At the r²SCAN level, a V_Pb^0 center (site 1 of 2) in platinum nickel lead oxide PtNiPb2O6 (R3, no. 146) (40-atom cell, from the pure elements) (remark: not the ground state) shows an E_f of 3.48 eV. According to GGA-PBEsol, a neutral Mn interstitial in H4MnO2Br2 (C2/m) (36-atom cell, from the pure elements) (remark: not the ground state) has an E_f of 2.32 eV. At the BEEF-vdW level, a V_I^0 center in Tl6SI4 (P4/mnc, no. 128) (44-atom cell, from the pure elements) (remark: doubtful: it includes the strain energy of another functional's geometry) shows an E_f of 2.70 eV. According to r²SCAN, a neutral N vacancy (site 7 of 8) in Hf6ZrNbN8 (Cm) (48-atom cell, from the pure elements) has an E_f of 3.37 eV. At the r2SCAN+D3(BJ)-ATM level, a v_Rh^0 center (14-fold site) in magnesium vanadium rhodium boride Mg2VRh5B2 (P4/mbm, no. 127) (40-atom cell, from the pure elements) (remark: doubtful: it includes the strain energy of another functional's geometry) shows an E_f of 2.83 eV. According to r2SCAN+D3(BJ), a Tl_S^0 center in rubidium thallium sulfide RbTlS (C2/m, no. 12) (36-atom cell, from the pure elements) has an E_f of 3.52 eV. At the GGA-PBEsol level, an Ir_Ru^0 center in magnesium ruthenium iridium germanide MgRuIrGe (F-43m, no. 216) (32-atom cell, from the pure elements) shows an E_f of -0.40 eV. At the r2SCAN-L level, a V_Ru^0 center (next to 1 C and 2 N) in Mo2Ru2CN (Pm, no. 6) (36-atom cell, from the pure elements) (remark: doubtful: it includes the strain energy of another functional's geometry) shows an E_f of 0.99 eV.